Simulation summary

| Formula | Space group | Case | Method | Remark | Result |
|---|---|---|---|---|---|
| amorphous InGaZnO4 of low density (5.53 g/cm³) | - | Ga atom (bonded to 4 O; 3.12 Å from the defect) at interstitial H (charge -1; as H on metal; nearest metals Ga at 1.6 Å, Zn at 1.7 Å, Ga at 3.1 Å, Ga at 3.1 Å and Ga at 3.1 Å) | HSE06 on r²SCAN geometries | such values missed their lab check; a learned potential made the glass; usually not the lowest form at this charge | ⁷¹Ga NMR quadrupolar coupling parameter C_Q -20.2 MHz |
| Cl on O's site in amorphous In-Ga-Zn oxide (In:Ga:Zn = 3:2:1) | - | at an O site originally bonded to Ga at 1.89 Å, Zn at 1.94 Å, In at 2.18 Å, In at 2.49 Å, Fermi level at the conduction band minimum, against ½Cl2 and ½O2 | HSE | a learned potential made the glass; not checked against measurements; one site in one model | formation energy in charge state +1 1.97 eV; formation energy in charge state -1 4.57 eV |
| single Ag adatom on freestanding graphene with one C vacancy, lattice expanded 6% in both in-plane directions | - | - | RPBE on r²SCAN+rVV10 geometries | the same calculation in r2SCAN+rVV10 missed its lab check | maximum binding energy over all sites, relative to the free atom (positive = bound) 2.19 eV; energy at the penetration transition state, referenced to the free atom -0.71 eV; energy of the lowest-energy site referenced to the adatom on the pristine sheet -2.43 eV; transition-state energy for passing through the sheet, relative to an adatom on the pristine sheet -0.95 eV |
| one Re atom on free-standing monolayer 1H-MoS2 with two neighbouring empty S columns | - | - | RPBE on r²SCAN+rVV10 geometries | the same calculation in r2SCAN+rVV10 missed its lab check | energy of the lowest-energy site referenced to the adatom on the pristine sheet -3.91 eV; transition-state energy for passing through the sheet, relative to an adatom on the pristine sheet -1.78 eV |
| rutile TiO2 with 1 Ti replaced by Al and 1 O by F in a supercell of 8 formula units | - | most stable configuration found, (101)-oriented film coherently strained on MoO2, P1 symmetry, axes of the ideal rutile cell, monodomain, 0 K, fixed strain | LDA | the same calculation in r2SCAN+rVV10 missed its lab check; a very soft mode makes the permittivity uncertain normal to the film; functionals disagree on how polar it is; for one orientation of the dopants; the cell is polar, so this may be a frozen ferroelectric's response; undoped rutile TiO2 comes out much too soft | isotropic average of the static dielectric tensor 285; out-of-plane static κ 139; static dielectric tensor component ε_aa 140; static κ along the b axis 423; static permittivity parallel to the c axis 291 |
| nickel disilicide | Fm-3m | free-standing [100] nanowire (d = 0.86 nm), 24-atom Ni8Si16 repeat unit | RPBE on rescaled r²SCAN geometries | not checked against measurements; run without spin, though it may be magnetic | formation energy per atom relative to the parent bulk crystal at 0 K 0.503 eV/atom; (E − E_bulk)/A at 0 K (A the nominal surface area) 1.29 J/m^2 |
| amorphous indium gallium zinc oxide with an atomic ratio of In:Ga:Zn = 1:3:6 | - | O atom (bonded to 1 Ga and 3 Zn at 1.90 to 2.09 Å), sample 3, generated by quenching, no defect introduced | r²SCAN | such values missed their lab check; a learned potential made the glass | oxygen-17 quadrupolar coupling C_Q 3.14 MHz; electric field gradient asymmetry parameter 0.38 |
| a C dangling bond (backed by three Si) near the interface of SiO2 on the polar faces of 4H-SiC (model 4) | - | 0.8 Å into the 4H-SiC from interface 2, the C face, (000-1), of 4H-SiC against SiO2, total charge 0, reaction: C• + H2 → C-H + H | r²SCAN + transition-state theory with a kT/h prefactor | one path at one site in one model; the same calculation in HSE06 missed its lab check | log10(k_f/s⁻¹) with zero-point energy correction at 125 °C 6.8; log10(k_f/s⁻¹) with zero-point energy correction at 400 °C 9.5; log10(k_rev/s⁻¹) with zero-point energy correction at 125 °C 7.0; log10(k_rev/s⁻¹) with zero-point energy correction at 400 °C 9.7 |